First-principles data

## gas-phase dissociative ionization e⁻ + AcOEt → CH3C(O)OCH2 + CH3⁺ + 2 e⁻, parent molecule: ethyl acetate
CCSD(T)//ωB97X-D3(BJ) results
remark: a structure keeps a stray imaginary mode
thermochemical onset at 0 K: 13.60 eV

## Ta(CH3)2(NH3)Cl2 adsorbed on N-terminated ε-TaN(10-11)
rev-vdW-DF2 results
q_ads (Bader): -0.26 e
work function shift on adsorption at 1 adsorbate per 1.12 nm²: -0.91 eV
upper end of the adsorbate's harmonic vibrational spectrum: 3459 cm⁻¹

## SiO₂ film on the Si(001) substrate, Si atom (bonded to 5 O at 1.65 to 1.81 Å; 1.8 Å from the defect's centre; 3.6 Å into the amorphous SiO2 from the interface) at an O dangling bond (backed by one Si) (charge -1; 4.0 Å into the amorphous SiO2 from the interface) in a stack
r²SCAN ΔSCF on HSE06 geometries results
remark: atoms' shifts narrowly missed their lab check; one small model of the interface; the frozen core made Si's shifts 12% too large in test molecules; includes this model's interface dipole
Si 2p core-level shift relative to the mean binding energy inside defect-free Si: 3.13 eV

## P at the [11̄0]-tilt Σ3 (111) symmetric grain boundary in bcc W, number of solute atoms per unit GB area = 1.44 nm⁻²
r²SCAN results
remark: this method missed its lab check
E_seg at the most stable site (reference: most stable site in bulk W, negative = bound): -2.90 eV

## the gas-phase dissociative electron attachment e⁻ + BMe3(PH3) → BMe2(PH3) + CH3⁻
PBE0-D3(BJ)//ωB97X-D3(BJ) results
remark: not checked against measurements
thermochemical onset at 0 K: 3.46 eV

## the reaction Mo((CH3)3CN)2(CH3)Cl* → Mo((CH3)3CN)2Cl* + CH3* on Mo(110)
RPBE//rev-vdW-DF2 results
remark: this method puts whole depositions too far uphill; a ligand is bound by another atom than usual
reaction energy with each species adsorbed separately: -0.72 eV

## gas-phase reaction [SnMe2]2 → 2 SnMe2
CCSD(T)//PBE0-D3(BJ) results
dissociation enthalpy ΔH at 298 K: 119.0 kJ mol⁻¹

## CH₃CHCH₂* → CH₃CHCH* + H* on Co(0001)
optB88-vdW//rev-vdW-DF2 results
remark: the same calculation in rev-vdW-DF2 missed its lab check
barrier height from the adsorbed reactant to the transition state: 0.55 eV
apparent activation energy relative to the gas-phase reactant: -0.50 eV

## amorphous AlF₃, reaction Al(HCOO)* + F* + HCOOH(g) → Al(HCOO)2* + HF(g) at a top Al atom (originally bonded to 5 F), 1.39 nm² slab cell
ωB97M-V//r²SCAN+rVV10 results
remark: not checked against measurements; a state may be metastable; one site of one small amorphous model
ΔE_uptake of the ligand: 0.31 eV

## gaseous ReO3(OMe), name: methoxotrioxorhenium
B2GP-PLYP-D3(BJ)//ωB97X-D3(BJ) results
remark: not checked against measurements
adiabatic ionisation potential (AIP): 11.40 eV
electron affinity at the fixed neutral geometry: 0.38 eV
adiabatic electron affinity: 1.17 eV
anion vertical detachment energy: 1.69 eV

## a-Y₂Si₂O₇, reaction Si-O + H2O → Si-OH + H-O of one molecule with one Si-O bond, for one 1.57 Å Si–O bond chosen for a low-energy transition state, attacked Si bonded to 4 O, leaving O bonded to 1 Si and 1 Y with a bond angle of 139°
r²SCAN on r²SCAN+rVV10 geometries results
remark: the same calculation in r2SCAN+rVV10 missed its lab check on reaction energies; a learned potential made the glass; other bonds change too; the search is unsure in glasses with a metal; the attacked bond doesn't fully break; includes a lasting rearrangement of the glass
net reaction energy E_rxn (reference: molecule in vacuum and empty glass matrix, negative values favorable): -0.18 eV

## alpha-Al2O3 (space group R-3c), C on O's site next to N on O's site, charge 0, spin 1/2, about C1 symmetry, nucleus: Al with 5 O at 1.84 to 2.01 Å and 1 N at 1.92 Å, 2.81 Å from the atom with the most spin
r²SCAN on HSE06 geometries results
remark: the isotropic part lacks core polarization
²⁷Al isotropic hyperfine coupling constant: 64.7 MHz
axial hyperfine coupling constant b of ²⁷Al with A∥ = a + 2b: 3.87 MHz

## amorphous InGaZnO4, Zn atom (bonded to 4 O; 2.75 Å from the defect) at interstitial H (charge -1; as a hydroxyl; nearest metals Ga at 2.4 Å, In at 2.6 Å, Ga at 2.7 Å, Zn at 2.8 Å and In at 3.3 Å)
LAK on r²SCAN geometries results
remark: such values missed their lab check; a learned potential made the glass; it may ionize in a larger cell; metals trap two of the electrons, and in HSE06 such forms are almost never as stable as charge +1
electric quadrupole interaction constant C_Q(⁶⁷Zn): 23.0 MHz

## fluorite CaF₂, Naᵢ
DD-RSH-CAM results
remark: this charge state isn't settled
Na–F nearest-neighbour bond length for charge -1: 2.20 Å

## GaN(0001), with OH on three in four of the top Ga atoms and H2O on the rest, band of the O-H stretch of OH bonded to Ga (3 modes per cell), 1.0 nm² cell
r²SCAN+rVV10 results
remark: the slab has an unscreened polarization field
harmonic vibrational frequency (intensity-weighted average): 3761 cm⁻¹
0→1 transition wavenumber (Morse oscillator estimate): 3573 cm⁻¹
harmonic frequency of the deuterated isotopologue (D replacing H): 2737 cm⁻¹

## Si(100)-(2×1):H with one H bonded to each Si of every dimer, band of the bend of CH bonded to two C and Ru (mixed with the C-C stretch of CH bonded to two C and Ru; the 4th highest in wavenumber of 6 such; 2 modes per cell) at the reacting site after the step Si-H* + RuCp2 → Si-Ru(C5H5)* + CpH, 1.2 nm² per periodic cell
PBEsol results
remark: the product may have lower forms
harmonic vibrational frequency (intensity-weighted average): 980 cm⁻¹

## a-SiO₂ with an OH site density of 4.1 sites/nm², tris(acetylacetonato)ruthenium adsorbed on a full inhibitor layer of acetic acid (bound by AcOH + OH* → C2H3O2* + H2O; 3.4 per nm²), less one molecule per cell,, in-plane cell area 1.45 nm²
r²SCAN+rVV10 results
remark: not checked against measurements; crowded by its periodic images; one patch of a glass that a learned potential made; the slab has a lower form
adsorption energy of the intact molecule, negative when bound: -1.21 eV

## gaseous InHFCl, name: chlorofluorohydridoindium
binary-encounter-Bethe (BEB) theory on Hartree-Fock orbitals with an ωB97M-V threshold results
remark: not checked against measurements
electron-impact ionization rate constant (Maxwellian EEDF, T_e = 2 eV): 9.4e-17 m³/s
electron-impact ionization rate constant (Maxwellian EEDF, T_e = 3 eV): 1e-15 m³/s
electron-impact ionization rate constant (Maxwellian EEDF, T_e = 5 eV): 8.1e-15 m³/s
electron-impact ionization rate constant (Maxwellian EEDF, T_e = 10 eV): 4.7e-14 m³/s

## clean Ru(0001), MoO2Cl2 adsorbed on a full inhibitor layer of (dimethylamino)trimethylsilane (bound by SiMe3(NMe2) → SiC5H14N* + ½ H2; 1.9 per nm²), less one molecule per cell,, in-plane cell area 1.57 nm²
r²SCAN+rVV10 results
remark: not checked against measurements
adsorption energy of the intact molecule, negative when bound: -3.60 eV

## rutile-structured TiO₂, P42/mnm film in (001) orientation, epitaxial strain η = -2%, ideal rutile axes labeled so that a ≤ b
LDA results
remark: the same calculation in PBEsol on the r2SCAN+rVV10 structure missed its lab check
aa component of the electronic dielectric tensor: 7.64
electronic dielectric constant ε_∞ along b: 7.64
electronic (ion-clamped) permittivity along c: 8.73

## YAG (Y3Al5O12) (space group Ia-3d), Ti on Al's site, on the 16a site with 6 O neighbours at a mean 1.92 Å
HSE06 results
remark: less sure for a partly filled d or f shell; the host's gap may be too narrow; this method missed its lab check
donor level (+/0) above E_v: 4.17 eV
donor level (+/0) below E_c: 2.12 eV

## NiAs-type NbS (space group P63/mmc)
r²SCAN results
remark: the lattice has imaginary phonons at 295 K in one or more functionals
lattice parameter a: 3.298 Å
unit-cell edge length c: 6.629 Å
experiment: a = 3.32, c = 6.46 Å (NiAs type)

## skutterudite Ru₄SrSb₁₂, geometry optimized at the r²SCAN level
PBEsol + Boltzmann transport with a constant relaxation time results
remark: the same calculation in r2SCAN missed its lab check on Hall coefficients for a constant mean free path; may not be converged
ordinary Hall coefficient R_0 in the weak-field limit at 295 K (negative for electron-like carriers): 1.73 ×10⁻¹⁰ m³/C

## SnPd₂Li (space group Fm3̄m, #225)
RPBE + Boltzmann transport results
remark: the same calculation in r2SCAN missed its lab check; the lattice has imaginary phonons at 295 K in one or more functionals
electron mean free path λ at 295 K, from the ρλ product and the phonon-limited resistivity: 8.46 nm
current-weighted electron MFP at 295 K: 10.4 nm

## a-InGaZnO (In:Ga:Zn = 2:1:2), Ga atom (bonded to 5 O; 2.29 Å from the defect) at interstitial H (charge +1; as a hydroxyl; nearest metals Ga at 2.3 Å, Zn at 2.4 Å, Ga at 2.5 Å, Ga at 2.9 Å and In at 3.3 Å)
HSE06 on r²SCAN geometries results
remark: such values missed their lab check; a learned potential made the glass; includes a lasting rearrangement of the glass
quadrupole interaction constant C_Q of the ⁷¹Ga nucleus: -10.5 MHz

## zircon-type HfSiO₄, N_O, charge +3, spin 1, about C1 symmetry, nucleus: N with 1 O at 1.29 Å and 2 Hf at 2.52 to 2.89 Å, part of the defect and with the most spin
PBEsol on HSE06 geometries results
remark: this charge is never the stable one; a lower, rearranged state exists
isotropic part of the nitrogen-14 hyperfine tensor: 20.3 MHz
nitrogen-14 anisotropic hyperfine parameter (A∥ − a)/2: -19.6 MHz
¹⁴N nuclear quadrupole coupling constant: 2.71 MHz
Voronoi spin population of the atom: 1.387 electrons

## amorphous gallium zinc oxide with an atomic Ga:Zn ratio of 1:1, Zn atom (neighbours O at 1.94, 2.00, 2.04 and 2.44 Å; nearest metal Ga at 2.65 Å; 2.19 Å from the defect) at an O vacancy (charge +1; the missing O was bonded to 1 Ga and 2 Zn; nearest metals Ga at 1.5 Å, Zn at 2.1 Å, Zn at 2.2 Å, Ga at 2.9 Å and Ga at 3.2 Å)
r²SCAN results
remark: a learned potential made the glass; this form is never the stable one in HSE06
integrated s spin density within the atom's PAW sphere: 0.050 electrons
spin-up minus spin-down p occupancy of the atom's PAW sphere: 0.043 electrons
spin-up minus spin-down d occupation in the atom's PAW sphere: 0.010 electrons

## zinc-blende SiGe (space group F4̄3m, #216), v_Ge, ordered-alloy cell, N↑ − N↓ equivalent to 0 μB with defect charge 0 and 1 μB with defect charge -1
HISS results
remark: the same atoms are lower as another defect; a lower electronic state was found; the spin is unsure; from an extrapolated curve; such barriers missed their lab check, and real ones can be far lower
classical barrier for electron capture at charge state 0 (configuration-coordinate diagram): 0.24 eV

## single Mg-for-Si substitution 3.5 Å beneath the terminating Ni layer of δ-Ni₂Si(100), indices refer to a cell with b < a < c
rev-vdW-DF2 results
Δz of Mg from the topmost clean-surface atoms (positive outward): -3.63 Å
displacement Δr of Mg from its nominal lattice site: 0.11 Å
shortest Mg–Ni distance: 2.41 Å
Bader charge on Mg: 1.49 e
maximum relaxation distance of any host atom: 0.24 Å

## neutral complex [Ti(C₆H₁₁NO₄)(OH)₂] in water, distorted octahedral, singlet, ligand bound by 1 alcohol O, 1 alcohol OH, 1 amine N and 1 carboxyl O, protonated at coordinated alcohol O; ligand, in any protonation state: bicinate
ωB97M-V/SMD//B3LYP-D4 with no outer waters results
Ti partial atomic charge (IAO): 1.44 e
intrinsic atomic orbital charge on the bicinate ligand: -0.65 e
average OH ligand charge (IAO): -0.39 e
maximum hydrogen IAO charge: 0.425 e

## homogeneous gas reaction SiH₃N(CH₃)₂ + OH → SiH₂N(CH₃)₂ + H₂O (abstraction route)
ωB97X-D3(BJ) results
entropy change of the reaction at 298 K and 1 bar: 5.4 J/(mol K)
zero-point vibrational energy contribution to the heat of reaction: 8.5 kJ mol⁻¹

## S on Mo's site in free-standing monolayer MoS2 (2H) under 2% biaxial tension
r²SCAN+rVV10 + SOC results
remark: such values missed their lab check
donor level (+/0) above E_v: -0.21 eV
donor level (+/0) below E_c: 1.50 eV
vacuum-referenced (+1/0) charge transition level: -6.22 eV
acceptor level (0/-) above E_v: 1.18 eV
acceptor level (0/-) below E_c: 0.11 eV
vacuum-referenced (0/-1) charge transition level: -4.83 eV